Calculated properties

When a rhombohedral Sb(0001) slab in R-3m (3.7 Å slab) is calculated with GGA-PBE, the electron affinity (EA) is 4.2 eV.